formula, space group, theory, minimum first-shell coordination distance d_min of Be [Å], maximum distance from Be to its first-shell neighbors [Å]
Be₂CdSe₂Te₄Zn₃, No. 5, HSE, 2.352, 2.469